DFT results

Formula & Symmetry & Theory & Remark & net magnetization [μB/atom] \\
\hline
V₃AlC₂ & P6₃/mmc & r2SCAN meta-GGA & - & 0.00 \\
Si₄B₂O₁₁ & C2/m & r2SCAN+rVV10 & - & 0.00 \\
ScZn & Pm3̄m & r2SCAN meta-GGA & - & 0.00 \\
Zr₅TiMo₁₂O₄₇Se & P1 & r2SCAN+rVV10 & - & 0.00 \\
Zr5Si4 & Pnma & r2SCAN meta-GGA & - & 0.00 \\
HfZr₃O₆ & Cmm2 & r2SCAN meta-GGA & - & 0.00 \\
CuAlTe2 & Pmc21 & r2SCAN meta-GGA & - & 0.00 \\
CaNdScO4 & Pnma & r2SCAN meta-GGA & 4f moments left out & 0.00 \\
ZnAlON & Pmn2₁ & r2SCAN meta-GGA & - & 0.00 \\
HgSc₂HfS₆ & C2/m & HSEsol & - & 0.00 \\
CdGa₂Al₂SiSb₆ & I4̄2d & r2SCAN+rVV10 & - & 0.00 \\
V₄AlSi₂As₅ & Cmm2 & r2SCAN meta-GGA & - & 0.00 \\
KIrTe₂ & R3̄m & r2SCAN+rVV10 & - & 0.00 \\
Pt7Al & Fm-3m & r2SCAN meta-GGA & - & 0.00 \\
LiRu & P3̄m1 & r2SCAN meta-GGA & - & 0.00 \\
MgGa₂O₄ & R3̄ & HSE06 hybrid DFT & - & 0.00 \\